First-principles data

HISS run on rhombohedral LaYAsSb (No. 160) finished: computed band-gap energy = 0.00 eV